When the reactant complex of the gas-phase protolysis Cu(acac)2 + H2O2 → Cu(acac)(OOH) + Hacac (doublet; Hacac: acetylacetone (enol), acac: acetylacetonate) is calculated with r2SCAN-D4//ωB97X-D3(BJ) (remark: not checked against measurements), the enthalpy at 298 K with respect to the infinitely separated reactants is -41.9 kJ mol⁻¹.
We ran PBEsol on rescaled r2SCAN geometries on N trapped at a vacancy of Ir in IrO2 in P42/mnm (remark: not checked against measurements) and found that its log10 of the vacancy concentration per host atom required to trap 50% of the N at 100 °C is -35.8, its log10 of the vacancy concentration per host atom required to trap 50% of the N at 400 °C is -19.9 and its log10 of the vacancy concentration per host atom required to trap 50% of the N at 800 °C is -12.5.
When an added Na atom in tetragonal molybdenum silicide MoSi2 in #139 (Si-site kick-out, with the displaced Si kept in the cell) is calculated with r²SCAN, the local magnetic moment on Na is 0 μB, the V_rel is 23.5 Å3, the minimum Na-Si distance is 2.24 Å and the minimum Na-Mo distance is 2.49 Å.
When the band of the O-H stretch of OH bonded to two Hf (2 modes per cell) at the reacting site before the step O-H* + HfCp2Cl2 → O-Hf(C5H5)2Cl* + HCl on hydroxylated monoclinic HfO2(-111), with 2.3 terminal OH and 2.3 bridging OH per nm² (1.3 nm² cell) is calculated with rev-vdW-DF2 (remark: such values missed their lab check in r2SCAN+rVV10; other bonds also changed, which the equation doesn't show), the intensity-weighted centroid of the harmonic frequencies is 3633 cm⁻¹.
When a surface O atom (bonded to H and 2 Al; level with the adsorbate-free surface's top heavy atom) beside reacted HBr (split into Br (on Al) and H (on O)) on clean surface of Al2O3 in the amorphous phase (surface coverage 0.90 nm⁻²) is calculated with r2SCAN ΔSCF on r2SCAN+rVV10 geometries (remark: its lab check passed, but had no case like this; one small patch, and a learned potential made the glass; other products may be lower), the O 1s BE (vs. E_vac of the adsorbate-free surface, one-point calibration to experiment) is 539.00 eV, the O 1s binding energy shift relative to the substrate peak is 2.13 eV, the initial-state term of ΔE_B(O 1s) relative to the substrate line is 1.27 eV and the final-state (screening) contribution to the O 1s binding energy shift from the substrate line is 0.86 eV.
When reaction of adsorbed Rh(acac) with adsorbed O to give adsorbed Rh(CH3C(O)CHC(CH2)O) and adsorbed OH on Rh(100) (acac: acetylacetonate) is calculated with rev-vdW-DF2, the TS C···H distance (bond cleavage) is 1.40 Å, the TS H···O distance (bond formation) is 1.40 Å, the imaginary frequency of the transition state (magnitude, rigid slab) is 1404 cm⁻¹, the net Bader charge of the adsorbate at the transition state is -0.89 e and the E_ZPE(TS) − E_ZPE(IS) is -0.11 eV.
When Sb dissolved in orthorhombic iridium silicide IrSi in #62 (Δμ_i ≤ 0 and vacancy E_f ≥ 0 as the only bounds on the rich limits, no limits from other compounds) is calculated with PBEsol on r2SCAN geometries (remark: the same calculation in r2SCAN missed its lab check; this route is in doubt), the Q (V_Si mechanism, equilibrium, Ir-rich, from the most stable site) is 3.28 eV and the activation energy for Si-vacancy-mediated diffusion at equilibrium under Si-rich conditions, referenced to the most stable site is 4.74 eV.
We ran r2SCAN on r2SCAN+rVV10 geometries on a surface Cu atom (bonded to 11 Cu, and to Si of the adsorbate; 1.2 Å below the adsorbate-free surface's top heavy atom) beside the adsorbed product of the step SiH2Cl2 → SiH2Cl* + Cl* on bare Cu(110) surface (surface coverage 0.93 nm⁻²) (remark: the product may have lower forms) and found that its Cu Bader charge (ground state) is -0.01 e and its atoms-in-molecules (AIM) charge on Cu with the core vacancy present and its charge counted is 0.53 e.
We ran LDA on r2SCAN+rVV10 geometries on a vacuum-separated HfO2 (001) slab containing 6 cation layers and constructed from the monoclinic structure (space group P21/c) (2×1 cell, bare, 2 In on Hf sites and 1 O vacancy per 53 Å² cell, dopants in the outermost cation layer) (remark: the same calculation in r2SCAN+rVV10 missed its lab check) and found that its In segregation energy from the middle of the slab, negative values favourable is -1.160 eV per In.
We ran harmonic transition-state theory on rev-vdW-DF2 on SiCl4* ⟶ SiCl3* + Cl* on a 8.7 nm⁻² Cl-precovered, Si-terminated NiSi2(111) surface (simulation cell of 1.15 nm² in the surface plane) (remark: this method missed its lab check on clean surfaces' barriers; the barrier may be too high, as the path starts above the reactants' lowest state; the surface itself rearranges; the layer rearranges into a higher form than its reference, and a lower one may exist; the barrier may be too low, as DFT didn't follow the whole path; may be too fast, as any rise to the separated fragments isn't counted) and found that its log10 of the reactive sticking probability at 300 °C, assuming no blocking by the layer is -26.2.
When a Zn atom (bonded to 4 O; 3.39 Å from the defect) at interstitial H (charge +1; as a hydroxyl; nearest metals Zn at 2.4 Å, Ga at 2.4 Å, Zn at 2.6 Å, In at 2.7 Å and Ga at 3.3 Å) in amorphous 1:1:4 indium-gallium-zinc oxide is calculated with r²SCAN (remark: not checked against measurements; a learned potential made the glass; includes a lasting rearrangement of the glass; without the cell's charged background, about 0.2 eV higher per unit of positive charge; with the core hole its sign may differ), the ΔE_B(Zn 1s, initial state) with respect to the pristine-film Zn average is 0.50 eV and the initial-state ΔBE(Zn 1s) vs. the same atom without the defect is 0.11 eV.
When interstitial H in non-crystalline In-Sn oxide of metal ratio In:Sn = 5:1 is calculated with r²SCAN (remark: a learned potential made the glass; probably too shallow; leaves out levels buried in the valence band), the site-to-site standard deviation of the filled Kohn-Sham H level, q = -1 is 0.20 eV.
We ran DD-RSH-CAM on Al-site Ir (Ir_Al) in tetragonal indium aluminum phosphide InAlP2 in #115 (remark: a charge may not be stable) and found that its maximum stable charge state is 2 e and its lowest stable defect charge state is -2 e.
When one Pb atom on a perfect InSe monolayer without a substrate (at the first-order saddle point of the penetration path) is calculated with r2SCAN+rVV10, the energy penalty for distorting the sheet is 4.42 eV.
When a Si vacancy near the interface of pseudomorphic Ge on Si(001) (2.1 Å into the Si from interface 1, at a site bonded to 4 Si) is calculated with HSE06 (remark: one site in one model; one charge is only metastable; the defect moves or rebonds away from this site; a nearby site is lower; this method missed its lab check), the mass-weighted displacement ΔQ between charge states -1 and -2 is 9.2 amu^½ Å.
When the fourth transition state in the aqueous cleavage of the Si-O bond of SiF3-OGa(OH)2(H2O) (a cluster model of a silicate of Ga) by OH⁻ (3 further explicit waters, etchant at 1 mol/L, associative path; at this point: Si-O breaks and H transfer) is calculated with B3LYP-D4/C-PCM (remark: the vibrations don't confirm a saddle), the internuclear distance of the scissile Si–O bond to the leaving group is 2.960 Å and the modulus of the imaginary frequency ω_i is 25 cm⁻¹.
When a complex of N-site P and the N self-interstitial (P_N–N_i) in α-GaN (charge +1, C1 symmetry, local vibrational mode: the 3rd highest of 6 found about its light atoms) is calculated with HSE06 at r2SCAN's lattice (remark: may lie within the host's longitudinal optical band), the harmonic frequency is 777 cm⁻¹.
When the Ti(CH3)3Cl···Al(CH3)2Cl product complex formed by gas-phase ligand exchange between Ti(CH3)2Cl2 and Al(CH3)3 (singlet state) is calculated with r2SCAN-D4//ωB97X-D3(BJ) (remark: not checked against measurements), the enthalpy at 298 K with respect to the infinitely separated reactants is -47.6 kJ mol⁻¹.
When an O atom (bonded to 3 In and 1 Zn; 3.70 Å from the defect) at interstitial H (charge +1; as a hydroxyl; nearest metals In at 2.5 Å, In at 2.6 Å, Zn at 2.6 Å, In at 2.7 Å and Zn at 2.7 Å) in amorphous 5:1:3 indium-gallium-zinc oxide is calculated with r²SCAN (remark: not checked against measurements; a learned potential made the glass; without the cell's charged background, about 0.2 eV higher per unit of positive charge; with the core hole its sign may differ), the ΔE_B(O 1s, initial state) with respect to the pristine-film O average is 0.36 eV and the initial-state ΔBE(O 1s) vs. the same atom without the defect is 0.33 eV.
We ran ωB97M-V/C-PCM//B3LYP-D4 on Si–C bond cleavage in the SiC or SiCO cluster model Si(OH)2F-CH2SiH3 by NH2O⁻ in aqueous solution (associative pathway, 3 additional explicit waters, etchant concentration 1 mol/L) (remark: this method missed its lab check) and found that its relative Gibbs energy of the pre-reactive complex (25 °C, separated reactants as zero) is -41.5 kJ mol⁻¹, its Gibbs free energy of the first transition state (Si-O bond formation and 2 H transfers) relative to the separated reactants at 25 °C is 26.8 kJ mol⁻¹, its ΔG(INT1, adduct) at 25 °C relative to separated reactants is -22.0 kJ mol⁻¹, its relative free energy of TS2 at 25 °C (Si-O bond formation, separated reactants taken as zero) is 50.2 kJ mol⁻¹, its ΔG(IM2) relative to isolated reactants (adduct, T = 25 °C) is 37.1 kJ mol⁻¹ and its ΔG of TS3 relative to separated reactants (Si–C bond breaking, H transfer, 25 °C) is 100.7 kJ mol⁻¹.
When a Ga atom (bonded to 4 O; 3.66 Å from the defect) at an O vacancy with one H 2.1 Å away (charge -1; as H on metal; the missing O was bonded to 1 In and 2 Ga; the metals nearest to the vacant site are Ga at 1.6 Å, Ga at 1.6 Å, In at 2.3 Å, Ga at 3.5 Å and Ga at 3.8 Å) in amorphous 2:3:1 indium-gallium-zinc oxide is calculated with LAK on r2SCAN geometries (remark: such values missed their lab check; a learned potential made the glass; metals trap two of the electrons, and in HSE06 such forms are almost never as stable as charge +1), the gallium-71 quadrupolar coupling C_Q is 16.2 MHz.
We ran PBE0-D3(BJ) on r2SCAN+rVV10 geometries on the reaction W-O + NH3 → W-NH2 + H-O of one molecule with one W-O bond in a-WO3 (at one typical W–O bond of length 1.7 Å, with 5 O on the attacked W and 1 W on the leaving O) (remark: a learned potential made the glass; its cells are open ones, with large voids) and found that its calculated electronic gap of the cell at k = 0 before the gas molecule enters is 4.42 eV and its calculated cell bandgap at the Γ point with the molecule adjacent, prior to reaction is 4.55 eV.
We ran transition-state theory on RPBE with PBEsol's prefactor on a single Ni atom adsorbed at the B step edge (triangular microfacet) of Hf(0001) (remark: the same calculation in r2SCAN+rVV10 missed its lab check on barriers; the program warned about an electronic state; only a scale, as the barrier is under 3 kT) and found that its rate constant k(250 °C) per path for hops along the step's lower edge is 1.1e+11 s⁻¹ and its rate constant k(400 °C) per path for hops along the step's lower edge is 2.1e+11 s⁻¹.
We ran PBEsol on hexagonal titanium silicide TiSi2 in #180 (C40-type structure, tensile axis [2-1-10], uniaxial stress state) (remark: the same calculation in r2SCAN missed its lab check) and found that its ideal tensile strength (first maximum of the true stress) is 26.7 GPa.
When a Sb-on-Ga antisite defect (Sb_Ga) in zinc-blende GaSb (total magnetic moment 1 μB for q = +1 and 0 μB for q = 0) is calculated with r2SCAN + one-dimensional multiphonon theory with HSE06 coupling (remark: one charge would lose its carrier to a band; such values missed their lab check badly, and real capture can be far faster), the direct MPE electron capture cross section at room temperature (initial charge +1) is 7e-16 cm².
When an ordered monolayer of the thiol C12H26S (R-SH → RS* + ½ H2, R = dodecyl) on bare tetragonal W2N(001), of the β-Mo2N type (packing density 3.64 molecules/nm², 2 per supercell) is calculated with rev-vdW-DF2 (remark: not checked against measurements), the substrate workfunction (WF) before SAM deposition is 4.23 eV.
When a Zn atom (bonded to 4 O; to 5 O without the defect; 2.31 Å from the defect) at an O vacancy (charge +2; the missing O was bonded to 4 In and 1 Zn; nearest metals Zn at 2.3 Å, In at 2.4 Å, In at 2.4 Å, In at 2.5 Å and In at 2.8 Å) in amorphous ternary oxide containing indium and zinc in a mole ratio of 2 to 1 is calculated with r²SCAN (remark: not checked against measurements; a learned potential made the glass; includes a lasting rearrangement of the glass; without the cell's charged background, about 0.2 eV higher per unit of positive charge; with the core hole its sign may differ), the ΔE_B(Zn 1s, initial state) with respect to the pristine-film Zn average is -0.06 eV and the initial-state ΔBE(Zn 1s) vs. the same atom without the defect is -0.03 eV.
We ran r²SCAN on Be on Al's site in ScAl in Pm-3m and found that its partial charge on beryllium from Bader analysis is -0.89 e, its local magnetic moment on Be is 0 μB, its V_rel is -6.2 Å3, its minimum Be-Sc distance is 2.84 Å and its minimum Be-Al distance is 3.38 Å.
We ran r2SCAN+rVV10 on r2SCAN geometries on an extra In atom in amorphous HfO2 (charge +1, Fermi level at mid-gap, mean over cells' lowest sites) (remark: not checked against measurements; a learned potential made the glass) and found that its solution energy with bulk indium as the reference state is 0.74 eV and its solution energy with a gas-phase In atom as reference is -1.90 eV.
We ran RPBE on a single N atom adsorbed on W(100) (remark: not checked against measurements) and found that its adatom adsorption energy, E_ads = E(slab+atom) − E(slab) − E(atom) is -6.799 eV.
When a complex of C-site N and a Si monovacancy (N_C–V_Si) in 4H-SiC (C_h–Si_k site pair, total magnetization 1 μ_B (q = -2) and 0 μ_B (q = -3)) is calculated with DD-r2SCAN (remark: such values missed their lab check), the photoluminescence linewidth at 0 K for recombination of a valence-band hole with the defect in charge state -3 is 0.40 eV.
When Tc on Zr's site in monoclinic ZrO2 in P21/c (charge +2, spin 1/2, about C1 symmetry, nucleus: O with 1 Tc at 1.99 Å and 3 Zr at 2.24 to 2.44 Å, 1.99 Å from the atom with the most spin) is calculated with r2SCAN on HSE06 geometries, the nuclear quadrupole coupling constant of ¹⁷O is -5.07 MHz and the Voronoi atomic spin population ρ is 0.046 electrons.